[rev-vdW-DF2//r2SCAN+rVV10] non-crystalline SiO2 with 4.1 surface OH groups per square nanometer, reaction [C2H3O2]* + Ru(EtCp)(dmpd) → dmpd* + [C2H3O2]Ru(EtCp)* (Ru(EtCp)(dmpd) = (2,4-dimethylpentadienyl)(ethylcyclopentadienyl)ruthenium) at a full inhibitor layer of acetic acid (bound by AcOH + OH* → C2H3O2* + H2O; 3.4 per nm²), 1.45 nm² supercell (remark: not checked against measurements; a higher saddle may lie on the way; crowded by its periodic images; from a constrained structure, not a true saddle; one patch of a glass that a learned potential made; the slab has a lower form): activation energy from the adsorbed state = 3.10 eV
[rev-vdW-DF2] HfCp(NMe2)3 adsorbed on bare W(110), not dissociated, surface concentration 0.88E14 cm-2: shortest N-W bond length between adsorbate and surface = 2.27 angstrom
[optB88-vdW//r2SCAN+rVV10] Si0.5Ge0.5(100), with OH on each dimer's Si and H on its Ge, on alternate sides of the row, reaction Ge-H* + BuSH → Ge-SBu* + H2 (BuSH = butanethiol), 1.22 nm² supercell (remark: r2SCAN+rVV10 missed its lab check on barriers; one random arrangement of the alloy): activation energy from the adsorbed state = 1.46 eV, E_TS relative to the separated reactants = 0.69 eV
[ωB97X-D3(BJ)] gaseous PH(NH2), name: amidohydridophosphorus (remark: a structure keeps a stray imaginary mode): distance between the central P atom and a coordinating H atom = 1.419 angstrom, P-N internuclear distance = 1.690 angstrom, H-P-N bond angle = 95 deg
[HSE06] wurtzite GaN, Ga monovacancy next to a H interstitial defect, most stable geometry for each charge state (remark: not checked against measurements): hydrostatic strain-induced shift in formation energy for charge state q = -2 at ΔV/V = -1.5%, with E_F at the valence band maximum = 39 meV, hydrostatic strain-induced shift in formation energy for charge state q = -2 at ΔV/V = +1.5%, with E_F at the valence band maximum = -56 meV, formation energy at -2% (001) biaxial strain relative to the unstrained crystal, charge state -2, Fermi level at the valence band maximum = -105 meV, formation energy at +2% (001) biaxial strain relative to the unstrained crystal, charge state -2, Fermi level at the valence band maximum = -327 meV, E_form(ε = -1%) − E_form(ε = 0), uniaxial σ ∥ [100], q = -2, E_F = E_V, lowest-energy orientation = -91 meV, E_form(ε = +1%) − E_form(ε = 0), uniaxial σ ∥ [100], q = -2, E_F = E_V, lowest-energy orientation = -86 meV
[RPBE//r2SCAN+rVV10] H-passivated 4H-SiC(0001), reaction SiH3(g) + H* → SiH4(g) (abstraction by a radical) at a surface Si atom, 0.98 nm² surface cell (remark: r2SCAN+rVV10 missed its lab check on barriers; a barrierless path may exist): activation barrier relative to the adsorbed state = 0.18 eV, E_TS relative to separated reactants = 0.24 eV, reverse barrier height with respect to the products in their adsorbed state = 0.36 eV, overall energy barrier including desorption (largest rise from any state to a later one) = 0.24 eV
[r2SCAN+rVV10] porous organosilicate glass (SiCOH) with two methyl groups to three Si (modelled as Si27C18O45H54), one H2 molecule, at one cell's lowest site, centred 3.04 Å from the nearest atom of the undisturbed glass, closest contact H to O 2.78 Å, at rest (remark: the glass is a bond-switching model): sum of the net Bader charges of the molecule's atoms = 0.00 e, guest molecule bond length = 0.746 angstrom, maximum atomic displacement of the glass = 0.05 angstrom, strain energy E_strain of the host glass = 0.00 eV
[PBE0-D3(BJ)//ωB97X-D3(BJ)] gaseous ZrBr, name: zirconium monobromide (remark: not checked against measurements): vertical electron detachment energy of the anion = 1.04 eV
[rev-vdW-DF2//r2SCAN+rVV10] Me2AlCl on H-terminated Si(111) (one H per top-layer Si atom), not dissociated, surface concentration 0.87E14 cm-2 (remark: not checked against measurements; counts from the monomer, though the vapour can be largely dimers): adsorbate binding energy E_b (more negative = stronger binding) = -0.46 eV
[ωB97M(2)//PBE0-D3(BJ)] the gas-phase reaction cyclo[CH(SiH3)CHCHCHCH] → Cp + SiH3: ΔH_298K of reaction = 304.5 kJ/mol
[LAK on r2SCAN geometries] amorphous indium gallium zinc oxide with an atomic ratio of In:Ga:Zn = 2:2:1, O atom (bonded to 1 Ga and 2 Zn at 1.84 to 1.92 Å), melt-quench model no. 8, without defects (remark: such values missed their lab check; a learned potential made the glass): C_Q (e²qQ/h) of ¹⁷O = 4.36 MHz
[LDA] monoclinic (P21/c) HfO2 with Y on 3.12% and Sc on 3.12% of cation sites and compensating vacancies on 1.56% of O sites, unstressed, disorder represented by a single Hf30YScO63 quasirandom cell (remark: not checked against measurements): energy relative to the polar o-phase (Pca2_1) = -44.8 meV per formula unit
[r2SCAN+rVV10] single Na atom on unsupported 1H-phase WSe2 monolayer with a W vacancy and three of the Se atoms bonded to it also missing, cut from the upper face (remark: not checked against measurements; leaving the opening costs more): penetration barrier from above, relative to the landing site = 1.17 eV, penetration barrier from below, relative to the landing site = 1.10 eV
[optB86b-vdW on r2SCAN geometries] TiTaN2 [#141], Al interstitial defect, ordered phase of the alloy (remark: not checked against measurements): solution energy of Al relative to bulk Al = 7.88 eV
[RPBE//rev-vdW-DF2] SiH3N(CH3)2* → SiH2N(CH3)2* + H* step on the Si-terminated PtSi(011) slab (axes b < a < c) (remark: not checked against measurements): ΔE_rxn (species adsorbed separately) = -1.04 eV
[r2SCAN] Ta4N5 [#87], Si impurity, element-rich limits at μ_i = μ_i(pure element) or where a vacancy formation energy reaches zero, other compounds neglected (remark: not checked against measurements): activation energy for interstitial diffusion at equilibrium under Ta-rich conditions, referenced to the most stable site = 4.46 eV, activation energy for interstitial diffusion at equilibrium under N-rich conditions, referenced to the most stable site = 6.42 eV
[ωB97M(2)//PBE0-D3(BJ)] the gas-phase reaction AlCl2(NCO) → AlCl2 + NCO (remark: not checked against measurements): bond dissociation enthalpy (BDE) at 298 K = 503.8 kJ/mol
[r2SCAN] MoSi2 [#139], C11b-type, [110] compression, transverse and shear stresses relaxed: Si–Si distance for the most elongated neighbor pair under 0% compressive strain = 2.575 angstrom, Si–Si distance for the most elongated neighbor pair under 0.8% compressive strain = 2.579 angstrom, Si–Si distance for the most elongated neighbor pair under 2% compressive strain = 2.587 angstrom, Si–Si distance for the most elongated neighbor pair under 4% compressive strain = 2.602 angstrom, Si–Si distance for the most elongated neighbor pair under 6% compressive strain = 2.620 angstrom, Si–Si distance for the most elongated neighbor pair under 8% compressive strain = 2.644 angstrom
[rev-vdW-DF2] atomic Si on F-precovered Ru(0001) (11.8 F/nm²), surface cell area 1.02 nm²: minimum adsorbate–surface Si–Ru distance = 2.43 angstrom
[DD-RSH-CAM] As2Se3 [#12], F interstitial defect: d_min(F–As), q = +1 = 1.76 angstrom, d_min(F–As), q = -1 = 1.79 angstrom
[ωB97M(2)//PBE0-D3(BJ)] gas-phase reaction BiH2Ph → BiH + C6H6 (remark: not checked against measurements; spin-orbit coupling is treated only roughly): ΔH_298K for the reaction = -21.4 kJ/mol
[rev-vdW-DF2] atomic B on the Mo(110) surface, 1.8 B atoms/nm², most stable site: maximum host-atom displacement Δr_max = 0.13 angstrom, lattice distortion energy of the host = 0.21 eV
[HSE06 on r2SCAN geometries] amorphous InGaZnO4, O atom (bonded to 3 In and 1 Zn at 1.94 to 2.20 Å), melt-quench model no. 5, without defects (remark: such values missed their lab check; a learned potential made the glass): C_Q (e²qQ/h) of ¹⁷O = -2.03 MHz
[r2SCAN on HSE06 geometries] monoclinic ZrO2, La substitutional on Zr, charge +1, spin 1, about C1 symmetry, nucleus: Zr with 7 O at 2.03 to 2.33 Å, 3.96 Å from the atom with the most spin (remark: a lower, rearranged state exists): ⁹¹Zr quadrupole coupling constant C_Q = 25.1 MHz, Voronoi spin population of the atom = 0.005 electrons